When an In atom (bonded to 6 O; 2.87 Å from the defect) at interstitial H (charge +1; as a hydroxyl; nearest metals Zn at 2.3 Å, Ga at 2.5 Å, In at 2.6 Å, Zn at 2.8 Å and In at 2.9 Å) in low-density amorphous InGaZnO4 (5.53 g/cm³) is calculated with LAK on r²SCAN geometries (remark: such values missed their lab check, which had only other elements; a learned potential made the glass), the ¹¹⁵In quadrupolar coupling constant C_Q is 222 MHz.